Simulation summary

Q: What does DFT-r2SCAN give for Mo$_3$W$_5$Cr (No. 44)?
A: The mean separation ⟨d⟩ between tungsten and its 8 closest neighbors is 2.716 Å.

Task: estimate the DFT-r2SCAN result for Hf6ReW2Pt3 (Cmmm).
Answer: mean separation ⟨d⟩ between tungsten and its 8 closest neighbors 2.837 Å

Task: estimate the DFT-r2SCAN result for V$_{12}$MoW (No. 2).
Answer: mean separation ⟨d⟩ between tungsten and its 8 closest neighbors 2.607 Å